Computed values

We ran r2SCAN-D4//ωB97X-D3(BJ) on the gas-phase dissociative ionization e⁻ + iPrNH2 → NHiPr⁺ (rearranged) + H + 2 e⁻ (parent molecule: isopropylamine) and found that its minimum energy thermochemically required for the reaction at 0 K is 8.93 eV.